## monoclinic Zn₅MgTeSSe₄ [Cm]
GGA-PBEsol results
remark: doubtful
average ε∞: 6.984
long-wavelength refractive index n∞ averaged over polarisation directions: 2.643

## Li2LaAlO4 [I-42m]
PBEsol+D3(BJ) results
average ε∞: 3.813
long-wavelength refractive index n∞ averaged over polarisation directions: 1.953
Δn (ne − no): 0.045